Si on Ga's site next to a vacancy of Zn in InGaZnO4 (space group P2/m) (with its cations ordered, in its lowest form at each charge) was studied in DD-r2SCAN (remark: not checked against measurements), where its lowest principal value of the elastic dipole tensor for q = -1, EF = E_VBM (positive = expansive) equals -6.1 eV, its intermediate principal double-force moment of the defect (elastic dipole, positive = expansive), charge -1, Fermi level at the top of the valence band equals -4.9 eV and its elastic dipole tensor, max. principal value (q = -1, EF at VBM, > 0 for expansion) equals -1.7 eV.

Within r2SCAN+rVV10, the reaction Si-O + HBr → Si-Br + H-O of one molecule with one Si-O bond in SiO2 glass (at one 1.61 Å bond picked as typical, with the attacked Si bonded to 4 O, and the leaving O to 2 Si at an angle of 158° to the bond) (remark: a learned potential made the glass; rough, as the saddle's unstable mode wasn't resolved) is found to have a zero-point energy correction to the transition-state energy relative to the free gas and the empty glass of 0.13 eV.